Simulation summary

amorphous form of InGaZnO4, Ga atom (bonded to 4 O; 2.23 Å from the defect) at interstitial H (charge -1; as H on metal; nearest metals Zn at 1.7 Å, Zn at 1.7 Å, Ga at 2.2 Å, In at 2.8 Å and In at 3.0 Å) / DFT (r2SCAN) (remark: such values missed their lab check; a learned potential made the glass; usually not the lowest form at this charge) / ⁷¹Ga QCC (C_Q) -13.1 MHz / electric field gradient asymmetry parameter 0.76